Crystal; Symmetry; Functional; Shear modulus [GPa]; Young's modulus [GPa]
trigonal Al1 Ga1 S3; P-3m1; r2SCAN+rVV10; 24; 61